The (010) surface plane of Ag3AsSe4 (space group Pmn21) was studied in r2SCAN+rVV10, where its valence band maximum below the vacuum level equals 5.32 eV.
The (101) surface plane of HfGa5ZnN7 (space group C222) was studied in r2SCAN meta-GGA, where its valence band maximum below the vacuum level equals 5.15 eV.
The (0001) surface of Mg9Hg8Br18 (space group P-31m) was studied in r2SCAN meta-GGA, where its valence band maximum below the vacuum level equals 4.42 eV.
The (001) surface of CoRuSbTe3 (space group P21) (no spin) was studied in r2SCAN+rVV10, where its valence band maximum below the vacuum level equals 4.98 eV.
Within r2SCAN meta-GGA, the (11-24) surface plane of NiAs-type barium oxide is found to have a valence band maximum below the vacuum level of 3.14 eV. Measurements on BaO (Fm-3m) find an ionisation energy of 5 eV (photoemission threshold).
The (001) surface plane of lithium calcium silicate (space group I-42m) was studied in r2SCAN meta-GGA, where its valence band maximum below the vacuum level equals 5.09 eV.
Within optB86b-vdW, the (001) surface plane of lanthanum bismuthide (space group I4/mmm) is found to have a valence band maximum below the vacuum level of 3.88 eV.
The (001) surface plane of WScBaKO6 (space group P42/mmc) was studied in r2SCAN meta-GGA, where its valence band maximum below the vacuum level equals 4.33 eV.
The (11-20) surface of 4H-InN (space group P63mc) was studied in r2SCAN+rVV10, where its valence band maximum below the vacuum level equals 5.44 eV.
The (001) surface of Ac2SbN (space group P4/nmm) was studied in r2SCAN+rVV10, where its valence band maximum below the vacuum level equals 3.48 eV.
Within r2SCAN meta-GGA, the (11-1) surface of BiAuO2 (space group C2/c) is found to have a valence band maximum below the vacuum level of 4.18 eV.
Within r2SCAN meta-GGA, the (100) surface plane of Mo8AuRb8Sb7O48 (space group C2) is found to have a valence band maximum below the vacuum level of 6.40 eV.
The (101) surface plane of ZnCuSi3N5 (space group P21) was studied in r2SCAN meta-GGA, where its valence band maximum below the vacuum level equals 5.03 eV.
The (110) surface plane of HgMgTe2 (space group I-42d) was studied in r2SCAN+rVV10, where its valence band maximum below the vacuum level equals 5.61 eV.
Within r2SCAN+rVV10, the (100) surface plane of pyrite-type platinum diantimonide (space group Pa-3) is found to have a valence band maximum below the vacuum level of 4.83 eV.
Within r2SCAN+rVV10, the (100) surface plane of rock-salt calcium selenide (space group Fm-3m) is found to have a valence band maximum below the vacuum level of 4.99 eV.